DFT results

Mn5Ir (space group Cmmm) by r2SCAN meta-GGA => states at the Fermi level per eV per atom of its element (Mn 3d) 0.35, states at the Fermi level per eV per atom of its element (Ir 5d) 0.18
RuI3Cl (space group Cmcm) by HSE06 hybrid DFT => calculated band gap 0.78 eV